Simulation summary

An isolated sheet of S6 Ti1 Zr2 (space group C2/m) (2 layers) was studied in r2SCAN-L, where its ionization potential equals 6.37 eV.

an As2 Ba2 Mg1(100) slab (space group Cmc21) (6.8 Å film) was studied in DFT-HSE06, where its calculated band-gap energy equals 0.57 eV.

a Fe5 Si1(101) slab (space group P4/mmm) (10.6 Å film) was studied in DFT-HSE06, where its density of states within about 0.2 eV of the Fermi energy equals 0.283 states/eV per atom, its spin polarization ratio near the Fermi energy equals -30.35 % and its maximum local spin moment equals 3.207 μ_B.

Within PET-OMat-S (machine-learned potential), fluorite-type CoSi2 (space group Fm-3m) is found to have a polycrystalline longitudinal sound velocity of 7.558 km s⁻¹, a transverse acoustic velocity v_T in polycrystalline form of 3.999 km s⁻¹ and a Debye temperature from elastic constants of 568.7 K. Experiment gives it a Debye temperature of 520 K (calorimetric, low-temperature specific heat).